Relaxed structures from a DFT study of these cases:
- a Ga vacancy with added H near the interface of Al2O3 on GaN(0001)
- a Ga vacancy near the interface of Al2O3 on GaN(0001)

They can include metastable forms and reference structures, such as a clean host or a free molecule. Learned potentials proposed many of the starting structures, and made any amorphous part.

A periodic cell (Al52Ga74H5N75O79, charge +3, net moment 1 μB), relaxed in r2SCAN:
285
Lattice="11.4785 0 0 -0.4415 11.47 0 -0.3313 -0.3754 23.6772" pbc="T T T"
N 7.888 5.489 0.047
N 0.825 10.079 0.042
N 8.764 2.456 0.112
N 2.542 4.005 0.094
N 10.978 4.788 0.146
N 0.361 1.694 0.189
N 4.777 6.267 0.167
N 7.008 8.551 0.171
N 6.57 0.181 0.26
N 1.717 7.069 0.259
N 10.076 7.837 0.285
N 3.972 9.38 0.251
N 9.182 10.894 0.252
Ga 5.19 1.492 0.703
Ga 2.18 2.196 0.717
Ga 7.375 3.737 0.691
Ga 10.495 3.011 0.783
Ga 4.331 4.477 0.758
Ga 1.25 5.253 0.819
Ga 9.597 6.009 0.821
Ga 6.579 6.752 0.787
Ga 3.515 7.579 0.831
Ga 0.368 8.35 0.846
Ga 2.594 10.636 0.778
Ga 10.985 11.349 0.782
Ga 8.329 0.738 0.864
Ga 8.722 9.092 0.892
Ga 5.732 9.839 0.878
N 5.192 1.472 2.684
N 2.118 2.229 2.681
N 10.504 3 2.729
N 7.398 3.755 2.683
N 4.311 4.518 2.716
N 6.535 6.814 2.744
N 2.547 10.653 2.726
N 10.959 11.403 2.73
N 8.298 0.719 2.786
N 1.232 5.296 2.754
N 9.614 6.05 2.766
N 3.443 7.592 2.766
N 0.359 8.362 2.777
N 8.735 9.121 2.818
N 5.666 9.885 2.801
Ga 5.639 3.249 3.344
Ga 6.516 0.221 3.384
Ga 3.435 0.97 3.357
Ga 0.356 1.728 3.356
Ga 8.728 2.515 3.376
Ga 2.551 4.008 3.363
Ga 10.945 4.781 3.385
Ga 7.84 5.527 3.366
Ga 4.763 6.301 3.364
Ga 1.679 7.077 3.4
Ga 10.066 7.836 3.402
Ga 6.966 8.594 3.42
Ga 3.876 9.386 3.382
Ga 0.798 10.147 3.402
Ga 9.187 10.918 3.401
N 6.5 0.234 5.335
N 3.407 0.989 5.319
N 0.33 1.749 5.319
N 8.717 2.518 5.335
N 5.622 3.277 5.305
N 2.521 4.039 5.321
N 10.921 4.802 5.339
N 7.83 5.564 5.322
N 4.737 6.34 5.317
N 3.845 9.411 5.335
N 1.643 7.101 5.35
N 10.05 7.865 5.369
N 6.947 8.636 5.37
N 0.77 10.167 5.353
N 9.167 10.938 5.357
Ga 4.291 4.554 5.929
Ga 9.59 6.069 5.949
Ga 6.502 6.837 5.947
Ga 11.374 -0.021 5.977
Ga 8.263 0.737 5.965
Ga 5.167 1.504 5.953
Ga 2.087 2.263 5.97
Ga 10.485 3.02 5.965
Ga 7.38 3.786 5.952
Ga 1.202 5.317 5.978
Ga 3.412 7.62 5.954
Ga 0.343 8.39 5.985
Ga 8.719 9.154 5.958
Ga 5.605 9.926 5.961
Ga 2.529 10.687 5.981
N -0.115 -0.001 7.946
N 8.244 0.736 7.938
N 5.139 1.521 7.907
N 2.062 2.286 7.939
N 10.465 3.036 7.931
N 7.367 3.806 7.91
N 4.27 4.584 7.877
N 1.163 5.345 7.94
N 9.567 6.101 7.928
N 6.491 6.869 7.897
N 3.38 7.65 7.899
N 8.712 9.18 7.947
N 5.577 9.954 7.924
N 0.319 8.434 7.976
N 2.496 10.708 7.954
Ga 10.036 7.881 8.431
Ga 8.692 2.529 8.527
Ga 5.581 3.306 8.504
Ga 2.518 4.081 8.536
Ga 7.794 5.592 8.54
Ga 4.705 6.374 8.494
Ga 6.905 8.669 8.468
Ga 3.809 9.419 8.549
Ga 9.167 10.981 8.546
Ga 6.455 0.272 8.566
Ga 3.386 1.022 8.578
Ga 0.307 1.776 8.59
Ga 10.876 4.824 8.563
Ga 1.634 7.132 8.604
Ga 0.749 10.215 8.604
N 5.555 3.328 10.444
N 4.699 6.418 10.42
N 6.912 8.708 10.412
N 6.408 0.316 10.546
N 3.353 1.046 10.549
N 8.677 2.524 10.478
N 2.528 4.098 10.496
N 10.82 4.818 10.547
N 7.751 5.59 10.508
N 1.629 7.096 10.515
N 3.768 9.445 10.518
N 9.222 10.982 10.539
N 0.28 1.798 10.58
N 10.106 7.741 10.595
O 0.791 10.502 10.559
Ga 7.31 3.776 11.031
Ga 1.154 5.362 11.032
Ga 8.605 9.277 10.978
Ga 2.058 2.354 11.139
Ga 10.408 3.029 11.127
Ga 4.299 4.653 11.059
Ga 6.429 6.904 11.05
Ga 3.342 7.649 11.141
Ga 5.556 9.974 11.063
Ga 8.201 0.768 11.152
Ga 5.059 1.629 11.205
N -0.341 8.108 11.168
Ga 2.542 10.748 11.191
Ga -0.133 0.081 11.333
Ga 9.448 5.913 11.325
H 8.299 0.589 12.679
O 6.551 7.329 12.823
O 8.793 8.99 12.802
O 7.245 3.381 12.855
O 4.707 4.804 12.908
O 0.965 5.162 12.863
O 3.824 7.505 12.935
O 5.379 9.952 12.908
O 4.583 2.067 13.011
O 1.757 2.597 12.959
O 10.325 3.035 13.071
O 9.01 6.101 13.139
O 2.577 10.881 13.14
O 0.024 0.12 13.428
H 9.017 9.739 13.379
Al 8.084 7.585 13.691
Al 5.565 3.38 13.755
Al 0.437 3.682 13.77
Al 5.29 8.286 13.826
Al 8.652 2.893 13.869
Al 3.966 6.043 13.955
O 0.319 7.973 14.017
Al 4.205 10.752 13.957
Al 0.84 6.38 14.122
Al 2.899 2.534 14.325
Al 1.21 11.241 14.251
O 8.633 1.259 14.681
Al 10.229 0.405 14.81
O -0.373 5.238 14.923
O 2.434 6.074 14.869
O 6.939 8.506 14.874
O 5.26 0.531 15.047
O 4.151 3.649 15.04
Al 9.276 5.692 14.953
O 4.275 9.353 15.014
O 5.079 6.792 15.064
O 9.387 7.543 15.13
Al 10.773 8.831 15.098
O 9.426 10.144 15.09
O 6.657 2.883 15.173
O 8.964 3.959 15.186
O 2.409 1.037 15.288
O 1.371 3.268 15.27
Al 6.954 1.083 15.493
O 0.744 10.11 15.495
O 7.493 5.814 15.712
Al 7.952 9.513 15.931
O 10.91 1.285 16.196
Al 6.475 7.205 16.151
Al 7.472 4.069 16.314
O 7.059 10.932 16.323
Al 1.105 1.982 16.542
Al 2.416 6.401 16.606
Al 4.619 0.841 16.708
Al -0.206 4.96 16.692
Al 4.088 9.086 16.709
Al 4.387 3.941 16.772
O 2.566 8.171 16.832
O -0.544 8.586 16.905
Al 1.112 9.217 16.982
O 6.263 1.386 17.203
O 9.67 5.745 17.168
O 0.822 6.2 17.154
O 7.966 8.261 17.178
O 3.833 2.329 17.32
Al 9.568 7.529 17.334
O -0.011 3.377 17.448
O 5.991 4.394 17.422
O 5.332 7.967 17.364
O 3.336 5.188 17.493
O 3.969 10.712 17.477
Al 9.957 2.2 17.601
O 8.634 3.447 17.655
Al 7.303 0.225 17.923
O 8.884 0.86 18.177
O 1.587 1.332 18.169
O 1.588 9.804 18.579
Al 9.074 4.826 18.689
Al 3.33 2.298 19.055
O 9.944 7.546 19.104
Al 5.129 7.637 19.098
O 5.979 10.819 19.18
Al 1.565 -0.068 19.287
O 10.604 2.086 19.347
O 2.131 3.652 19.332
Al 5.914 4.587 19.255
Al 0.323 3.392 19.402
O 10.736 4.913 19.423
Al 2.972 5.28 19.41
O 3.826 8.811 19.408
O 8.656 10.131 19.438
Al 4.171 10.644 19.405
O -0.595 10.909 19.395
O 4.704 5.982 19.477
O 1.75 6.641 19.544
Al 9.885 0.445 19.601
O 3.474 0.572 19.626
O 4.806 3.248 19.693
O 7.611 5.047 19.666
Al 10.204 9.254 19.729
Al -0.103 6.633 19.837
Al 2.055 8.417 19.761
O 6.566 8.066 19.936
Al 7.085 9.687 19.905
O 0.283 8.526 20.346
O 1.683 -0.297 21.177
O 9.277 0.634 21.323
O 6.759 2.094 21.315
O 0.54 3.555 21.31
O 3.082 5.087 21.315
O 4.1 10.632 21.351
O 3.417 2.273 21.545
O 5.85 4.755 21.51
O 10.8 6.263 21.545
Al 5.263 2.928 21.59
O 9.009 3.824 21.576
O 2.253 8.635 21.556
O 9.85 9.2 21.602
Al 3.255 0.453 21.714
Al 7.64 5.084 21.691
O 8.038 6.864 21.709
O 7.141 9.781 21.669
O 4.905 7.625 21.756
Al 8.36 2.121 21.91
Al 2.244 3.617 21.896
Al 6.68 8.041 21.917
Al 0.734 9.566 21.851
Al 10.641 4.483 21.956
Al 4.512 5.882 21.982
Al 9.639 7.465 22.145
Al 3.837 9.03 22.1
Al 8.688 10.495 22.118
H 0.013 1.312 22.844
H 6.264 -0.236 22.916
H 1.389 6.714 22.916
N 5.281 2.867 23.648
N 3.13 0.512 23.67

A periodic cell (Al52Ga74H5N75O79, charge +4), relaxed in r2SCAN:
285
Lattice="11.4785 0 0 -0.4415 11.47 0 -0.3313 -0.3754 23.6772" pbc="T T T"
N 8.764 2.46 0.103
N 2.542 4.011 0.1
N 7.884 5.499 0.051
N 0.818 10.094 0.053
N 6.559 0.181 0.244
N 0.357 1.702 0.198
N 10.972 4.794 0.162
N 4.77 6.267 0.179
N 6.988 8.559 0.17
N 3.934 9.369 0.225
N 1.704 7.074 0.276
N 10.068 7.84 0.295
N 9.18 10.905 0.27
Ga 5.181 1.49 0.687
Ga 2.176 2.2 0.714
Ga 7.376 3.74 0.673
Ga 8.319 0.74 0.845
Ga 10.49 3.013 0.78
Ga 4.331 4.476 0.759
Ga 1.248 5.257 0.818
Ga 9.592 6.022 0.819
Ga 6.575 6.757 0.778
Ga 3.505 7.578 0.832
Ga 0.359 8.37 0.848
Ga 5.697 9.841 0.841
Ga 2.568 10.634 0.756
Ga 10.987 11.352 0.79
Ga 8.712 9.1 0.883
N 5.196 1.472 2.681
N 2.12 2.23 2.69
N 10.506 2.998 2.737
N 7.404 3.755 2.681
N 4.318 4.518 2.727
N 6.539 6.814 2.743
N 2.553 10.654 2.724
N 10.962 11.41 2.742
N 8.294 0.724 2.78
N 1.24 5.293 2.761
N 9.62 6.052 2.785
N 3.452 7.591 2.775
N 0.362 8.362 2.801
N 8.736 9.123 2.829
N 5.659 9.888 2.782
Ga 3.442 0.969 3.344
Ga 5.649 3.246 3.334
Ga 6.518 0.218 3.37
Ga 0.361 1.73 3.359
Ga 8.73 2.514 3.371
Ga 2.56 4.005 3.361
Ga 10.955 4.775 3.374
Ga 7.84 5.525 3.353
Ga 4.774 6.3 3.361
Ga 1.691 7.071 3.387
Ga 10.068 7.84 3.399
Ga 6.957 8.597 3.394
Ga 3.878 9.39 3.373
Ga 0.806 10.159 3.389
Ga 9.188 10.93 3.38
N 6.514 0.229 5.338
N 3.42 0.988 5.319
N 0.343 1.742 5.336
N 8.73 2.52 5.346
N 5.639 3.273 5.308
N 2.538 4.033 5.333
N 10.947 4.787 5.344
N 7.835 5.56 5.324
N 4.767 6.337 5.33
N 3.857 9.408 5.343
N 9.178 10.953 5.347
N 1.678 7.083 5.352
N 10.064 7.867 5.428
N 6.945 8.634 5.357
N 0.786 10.181 5.353
Ga 5.18 1.5 5.941
Ga 4.311 4.549 5.922
Ga 9.599 6.026 5.907
Ga 3.447 7.614 5.946
Ga 0.409 8.398 5.921
Ga 8.695 9.191 5.906
Ga 11.378 -0.025 5.984
Ga 8.275 0.739 5.967
Ga 2.102 2.255 5.967
Ga 10.5 3.008 5.969
Ga 7.392 3.783 5.953
Ga 1.224 5.305 5.977
Ga 6.529 6.843 5.958
Ga 5.618 9.923 5.961
Ga 2.547 10.691 5.974
N 5.152 1.517 7.902
N 2.078 2.274 7.946
N 7.395 3.813 7.926
N 4.296 4.582 7.879
N 9.6 6.082 7.923
N 6.547 6.885 7.933
N 3.425 7.636 7.911
N 8.72 9.197 7.922
N 5.606 9.941 7.937
N -0.114 -0.022 7.977
N 8.269 0.726 7.952
N 10.489 3.029 7.951
N 1.192 5.335 7.971
Ga 10.059 7.895 8.047
N 0.385 8.422 7.95
N 2.511 10.7 7.96
Ga 8.711 2.52 8.527
Ga 5.604 3.299 8.492
Ga 2.554 4.057 8.534
Ga 4.762 6.36 8.487
Ga 6.953 8.689 8.524
Ga 3.834 9.42 8.54
Ga 6.471 0.271 8.55
Ga 3.404 1.013 8.579
Ga 0.328 1.758 8.6
Ga 10.897 4.811 8.576
Ga 7.838 5.592 8.563
Ga 1.686 7.115 8.551
Ga 0.768 10.212 8.602
Ga 9.17 10.959 8.606
N 5.569 3.316 10.431
N 4.791 6.388 10.419
N 10.484 8.327 10.406
N 6.408 0.324 10.519
N 8.693 2.533 10.487
N 2.566 4.08 10.502
N 1.765 7.056 10.542
N 6.939 8.763 10.491
N 3.765 9.441 10.515
N 3.352 1.017 10.553
N 0.315 1.747 10.598
N 10.848 4.787 10.58
N 7.825 5.594 10.556
O 0.772 10.375 10.621
N 9.201 10.993 10.61
Ga 7.302 3.757 11.04
H 1.166 7.761 10.961
Ga 10.44 2.957 11.146
Ga 4.339 4.634 11.078
Ga 1.197 5.285 11.06
Ga 6.504 6.921 11.077
Ga 3.523 7.636 11.136
Ga 5.521 10.011 11.069
Ga 8.17 0.813 11.17
Ga 5.071 1.61 11.194
Ga 2.085 2.329 11.176
N 10.396 7.549 11.18
Ga 2.534 10.733 11.223
Ga -0.131 0.044 11.387
Ga 8.385 9.522 11.422
Ga 9.435 5.625 11.556
H 8.186 0.535 12.689
O 6.601 7.365 12.837
O 7.245 3.384 12.859
O 4.716 4.79 12.924
O 0.993 5.122 12.865
O 3.893 7.529 12.932
O 9.091 8.846 12.939
O 5.393 9.992 12.919
O 4.654 1.997 12.983
O 1.751 2.568 12.988
O 10.301 3.038 13.076
O 2.568 10.853 13.163
O 8.977 6.006 13.279
O -0.009 0.02 13.431
O 0.206 7.877 13.568
Al 8.117 7.569 13.739
Al 5.547 3.338 13.773
Al 0.417 3.678 13.809
Al 8.613 2.888 13.918
Al 5.332 8.317 13.866
Al 3.999 6.064 13.952
Al 4.213 10.789 13.984
Al 0.819 6.377 14.098
Al 1.17 11.135 14.275
Al 2.818 2.484 14.413
Al 10.535 8.896 14.418
O 8.595 1.236 14.668
O 2.442 6.139 14.813
Al 10.173 0.383 14.87
O -0.347 5.172 14.887
O 6.976 8.51 14.884
O 4.123 3.584 15.035
O 4.31 9.381 15.032
O 5.231 0.561 15.102
Al 9.294 5.643 15.091
O 5.106 6.803 15.069
O 6.663 2.887 15.179
O 9.533 7.541 15.207
O 9.403 10.159 15.186
O 2.292 0.952 15.314
O 1.369 3.249 15.302
O 8.963 3.908 15.252
O 0.598 9.834 15.324
Al 6.945 1.086 15.533
O 7.505 5.823 15.751
Al 7.943 9.543 15.973
O 10.859 1.318 16.218
Al 6.489 7.223 16.198
Al 7.453 4.068 16.374
O 7.028 10.944 16.375
Al 1.044 1.983 16.591
Al 2.426 6.481 16.557
Al -0.137 4.989 16.682
Al 4.077 9.127 16.735
Al 4.653 0.863 16.786
Al 4.341 3.952 16.77
O 2.545 8.236 16.789
O 0.748 6.426 16.904
Al 0.976 9.165 16.947
O 9.719 5.736 17.039
O 6.287 1.428 17.245
Al 9.58 7.53 17.227
O 7.936 8.219 17.153
O 3.825 2.337 17.335
O 5.944 4.41 17.419
O 3.251 5.202 17.441
O 5.3 7.976 17.376
O 10.771 8.858 17.422
O 0.014 3.413 17.452
O 4.022 10.733 17.524
Al 9.907 2.29 17.663
O 8.623 3.565 17.74
Al 7.299 0.245 17.982
O 8.865 0.912 18.219
O 1.605 1.379 18.193
O 1.603 9.843 18.497
Al 9.09 5.048 18.706
Al 3.319 2.303 19.081
O 9.766 7.274 19.059
Al 5.094 7.641 19.114
Al 10.314 9.246 19.165
O 6.014 10.801 19.236
Al 1.587 -0.056 19.264
O 2.135 3.673 19.346
Al 5.904 4.596 19.263
O -0.569 10.964 19.304
O 10.611 2.112 19.359
Al 0.329 3.405 19.425
O 10.779 4.921 19.384
Al 2.944 5.304 19.411
O 4.671 5.975 19.444
O 3.788 8.808 19.427
O 8.722 10.077 19.357
O 1.715 6.637 19.453
Al 4.188 10.636 19.452
Al 9.919 0.451 19.596
O 3.479 0.569 19.637
O 4.813 3.241 19.703
O 7.585 5.106 19.679
Al 1.989 8.434 19.692
Al -0.157 6.64 19.825
Al 7.165 9.643 19.884
O 6.532 8.062 19.95
O 0.183 8.486 20.118
O 1.629 -0.298 21.156
O 9.305 0.625 21.313
O 6.763 2.092 21.319
O 0.533 3.572 21.325
O 3.059 5.114 21.32
O 4.049 10.604 21.368
O 3.396 2.273 21.539
O 5.838 4.767 21.513
O 2.093 8.642 21.505
Al 5.263 2.925 21.582
O 9.007 3.845 21.577
O 10.803 6.278 21.551
O 7.271 9.738 21.646
Al 3.205 0.44 21.711
Al 7.639 5.114 21.67
O 8.047 6.897 21.727
O 10.056 9.255 21.733
O 4.859 7.629 21.752
Al 0.512 9.573 21.785
Al 8.373 2.124 21.891
Al 2.239 3.63 21.897
Al 6.662 8.052 21.911
Al 10.636 4.501 21.972
Al 4.499 5.883 21.994
Al 9.657 7.511 22.136
Al 3.709 8.99 22.058
Al 8.793 10.484 22.119
H 6.256 -0.229 22.899
H 0.012 1.317 22.853
H 1.372 6.73 22.933
N 5.277 2.869 23.648
N 3.117 0.517 23.671

A periodic cell (Al52Ga74H5N75O79, charge +3, net moment 1 μB), relaxed in r2SCAN:
285
Lattice="11.4785 0 0 -0.4415 11.47 0 -0.3313 -0.3754 23.6772" pbc="T T T"
N 7.885 5.496 0.048
N 8.765 2.458 0.105
N 2.542 4.008 0.103
N 0.819 10.093 0.05
N 6.561 0.179 0.245
N 0.358 1.7 0.2
N 10.975 4.792 0.157
N 4.772 6.264 0.18
N 6.989 8.556 0.168
N 3.935 9.366 0.226
N 1.706 7.071 0.273
N 10.07 7.838 0.288
N 9.181 10.904 0.265
Ga 5.182 1.488 0.692
Ga 2.177 2.198 0.72
Ga 7.378 3.74 0.678
Ga 8.322 0.738 0.848
Ga 10.492 3.013 0.784
Ga 4.332 4.474 0.764
Ga 1.247 5.255 0.822
Ga 9.594 6.02 0.817
Ga 6.577 6.754 0.782
Ga 3.506 7.575 0.837
Ga 0.361 8.368 0.845
Ga 5.699 9.838 0.845
Ga 2.568 10.631 0.761
Ga 10.988 11.349 0.793
Ga 8.713 9.098 0.88
N 5.197 1.472 2.683
N 2.122 2.23 2.693
N 10.508 3.001 2.738
N 7.406 3.757 2.684
N 4.319 4.517 2.729
N 6.542 6.813 2.744
N 2.554 10.653 2.726
N 10.964 11.409 2.743
N 8.296 0.724 2.78
N 1.239 5.294 2.764
N 9.622 6.051 2.775
N 3.452 7.59 2.777
N 0.365 8.363 2.79
N 8.736 9.124 2.818
N 5.66 9.886 2.782
Ga 5.651 3.246 3.341
Ga 6.519 0.217 3.375
Ga 3.443 0.968 3.352
Ga 0.361 1.73 3.364
Ga 8.731 2.514 3.376
Ga 2.56 4.006 3.368
Ga 10.951 4.78 3.386
Ga 7.847 5.528 3.364
Ga 4.776 6.301 3.368
Ga 1.687 7.074 3.397
Ga 10.069 7.84 3.399
Ga 6.962 8.597 3.402
Ga 3.879 9.389 3.379
Ga 0.806 10.155 3.398
Ga 9.189 10.926 3.386
N 6.515 0.23 5.337
N 3.423 0.987 5.323
N 0.343 1.745 5.335
N 8.73 2.521 5.345
N 5.643 3.275 5.312
N 2.539 4.035 5.335
N 7.848 5.566 5.33
N 4.768 6.338 5.332
N 3.86 9.409 5.344
N 9.179 10.95 5.346
N 10.941 4.798 5.351
N 1.672 7.09 5.357
N 10.067 7.872 5.387
N 6.952 8.635 5.357
N 0.786 10.176 5.356
Ga 4.313 4.55 5.929
Ga 9.608 6.062 5.943
Ga 8.713 9.176 5.926
Ga 11.379 -0.026 5.987
Ga 8.277 0.737 5.97
Ga 5.184 1.501 5.95
Ga 2.102 2.256 5.973
Ga 10.498 3.015 5.973
Ga 7.399 3.79 5.961
Ga 1.221 5.309 5.984
Ga 6.533 6.844 5.963
Ga 3.444 7.616 5.951
Ga 0.382 8.394 5.951
Ga 5.623 9.923 5.966
Ga 2.545 10.688 5.982
N 8.265 0.734 7.948
N 5.156 1.519 7.909
N 2.08 2.274 7.948
N 10.489 3.031 7.947
N 7.399 3.82 7.929
N 4.299 4.58 7.883
N 9.611 6.114 7.939
N 6.548 6.881 7.931
N 3.428 7.638 7.912
N 8.716 9.207 7.905
N 5.605 9.945 7.935
N -0.11 -0.02 7.973
N 1.192 5.334 7.971
N 0.387 8.426 7.958
N 2.515 10.701 7.964
Ga 10.066 7.933 8.267
Ga 8.71 2.523 8.536
Ga 5.611 3.301 8.504
Ga 2.554 4.059 8.538
Ga 4.764 6.361 8.492
Ga 6.953 8.69 8.521
Ga 6.474 0.27 8.565
Ga 3.408 1.014 8.585
Ga 0.327 1.759 8.601
Ga 10.892 4.816 8.585
Ga 7.851 5.598 8.577
Ga 1.685 7.118 8.556
Ga 3.84 9.421 8.55
Ga 0.769 10.21 8.612
Ga 9.167 10.967 8.602
N 5.575 3.313 10.444
N 4.788 6.386 10.422
N 9.996 8.188 10.353
N 6.412 0.319 10.535
N 8.686 2.52 10.486
N 2.567 4.077 10.503
N 1.776 7.053 10.537
N 6.939 8.752 10.478
N 3.782 9.443 10.523
N 3.355 1.014 10.557
N 0.317 1.736 10.596
N 10.851 4.738 10.578
N 7.835 5.585 10.568
O 0.771 10.362 10.618
N 9.194 11.002 10.603
H 1.118 7.727 10.924
Ga 7.317 3.76 11.05
Ga 1.184 5.287 11.045
N 10.51 7.354 10.998
Ga 10.43 2.939 11.144
Ga 4.34 4.632 11.078
Ga 6.51 6.917 11.065
Ga 3.519 7.639 11.14
Ga 5.561 9.995 11.082
Ga 8.186 0.784 11.181
Ga 5.074 1.607 11.204
Ga 2.081 2.327 11.17
Ga 2.536 10.724 11.219
Ga 8.562 9.355 11.273
Ga -0.136 0.031 11.372
Ga 9.476 5.684 11.555
H 8.208 0.625 12.708
O 6.591 7.362 12.83
O 7.242 3.378 12.872
O 4.715 4.791 12.927
O 0.992 5.122 12.857
O 3.885 7.524 12.938
O 5.387 9.983 12.928
O 4.628 2.013 12.997
O 1.75 2.566 12.982
O 9.107 8.849 12.954
O 10.308 3.021 13.082
O 2.567 10.854 13.163
O 8.954 5.999 13.289
O -0.009 0.021 13.434
O 0.23 7.888 13.6
Al 8.113 7.58 13.713
Al 5.551 3.344 13.776
Al 0.422 3.673 13.799
Al 8.626 2.877 13.91
Al 5.331 8.31 13.861
Al 3.994 6.059 13.955
Al 4.207 10.775 13.986
Al 0.82 6.375 14.088
Al 1.17 11.14 14.274
Al 2.837 2.484 14.391
Al 10.5 8.887 14.37
O 8.6 1.238 14.698
O 2.436 6.13 14.822
Al 10.18 0.375 14.866
O -0.351 5.174 14.882
O 6.975 8.498 14.884
O 4.121 3.597 15.038
O 4.303 9.37 15.037
O 5.231 0.55 15.1
Al 9.282 5.643 15.084
O 5.104 6.795 15.072
O 6.647 2.881 15.194
O 8.957 3.904 15.249
O 9.531 7.535 15.218
O 9.407 10.156 15.196
O 2.305 0.96 15.31
O 1.373 3.25 15.295
O 0.608 9.862 15.339
Al 6.944 1.08 15.533
O 7.5 5.811 15.775
Al 7.945 9.534 15.966
O 10.869 1.31 16.219
Al 6.489 7.218 16.195
Al 7.453 4.057 16.375
O 7.022 10.93 16.373
Al 1.056 1.978 16.578
Al 2.418 6.468 16.563
Al -0.142 4.973 16.669
Al 4.071 9.116 16.736
Al 4.65 0.854 16.78
Al 4.345 3.949 16.77
O 2.537 8.225 16.8
O 0.75 6.392 16.943
Al 0.976 9.176 16.94
O 9.719 5.726 17.043
O 6.283 1.413 17.25
Al 9.585 7.525 17.214
O 7.937 8.219 17.158
O 3.83 2.333 17.334
O 5.945 4.396 17.43
O 3.259 5.199 17.45
O 5.299 7.969 17.378
O 10.779 8.849 17.426
O 0.015 3.404 17.452
O 4.018 10.725 17.524
Al 9.914 2.275 17.654
O 8.626 3.549 17.74
Al 7.3 0.231 17.976
O 8.866 0.899 18.216
O 1.611 1.374 18.189
O 1.607 9.842 18.5
Al 9.091 5.036 18.7
Al 3.319 2.298 19.075
O 9.769 7.271 19.057
Al 5.095 7.634 19.113
Al 10.316 9.235 19.16
O 6.015 10.79 19.235
Al 1.587 -0.059 19.262
O 2.136 3.666 19.346
Al 5.905 4.588 19.266
O -0.567 10.957 19.304
O 10.615 2.101 19.356
Al 0.329 3.397 19.419
O 10.773 4.91 19.395
Al 2.947 5.297 19.411
O 3.79 8.802 19.429
O 8.726 10.069 19.362
Al 4.188 10.63 19.448
O 4.674 5.969 19.452
O 1.72 6.63 19.466
Al 9.919 0.442 19.594
O 3.482 0.567 19.639
O 4.811 3.235 19.709
O 7.588 5.096 19.68
Al 1.989 8.429 19.691
Al -0.156 6.632 19.818
Al 7.167 9.632 19.881
O 6.532 8.053 19.951
O 0.185 8.481 20.119
O 1.629 -0.299 21.156
O 9.304 0.622 21.311
O 6.762 2.087 21.323
O 0.535 3.562 21.324
O 3.061 5.106 21.323
O 4.05 10.6 21.368
O 3.397 2.267 21.547
O 5.84 4.762 21.515
O 10.806 6.274 21.548
O 2.095 8.642 21.505
Al 5.263 2.921 21.587
O 9.008 3.838 21.578
O 7.272 9.732 21.643
Al 3.206 0.436 21.713
Al 7.641 5.109 21.671
O 8.049 6.893 21.724
O 10.057 9.251 21.732
O 4.859 7.624 21.753
Al 0.513 9.571 21.783
Al 8.374 2.12 21.894
Al 2.239 3.623 21.901
Al 6.663 8.047 21.912
Al 10.638 4.496 21.966
Al 4.5 5.878 21.995
Al 9.66 7.507 22.132
Al 3.71 8.987 22.06
Al 8.793 10.48 22.117
H 6.256 -0.231 22.9
H 0.014 1.316 22.855
H 1.376 6.723 22.93
N 3.118 0.514 23.673
N 5.278 2.866 23.651
